First-principles data

MEAM (force field) predicts that CoCu (R-3m) has an incompressibility of 197 GPa.